The reaction MoF6 → MoF4* + F* + F* at a full inhibitor layer of butanethiol (bound by BuSH → C4H9S* + ½ H2; 5.9 per nm²) on bare Mo(110) (1.54 nm² cell) was studied in r2SCAN+rVV10 (remark: the inhibitors move aside, over an unknown barrier), where its Bader charge of the reacting F atom at the transition state equals -0.69 e.

Within r2SCAN+rVV10, the reaction F* + MoO2Cl2 → MoO2FCl2* (bound by one of its O in the place of that F) on TiN(111) fully covered by F atoms sitting where the next N layer would be (0.93 nm² supercell) (remark: the saddle may be that of another motion) is found to have a Bader charge of the reacting F atom at the transition state of -0.74 e, a Bader charge of the reacting Mo atom at the transition state of 2.33 e and a Bader charge of the reacting O atom at the transition state of -1.23 e.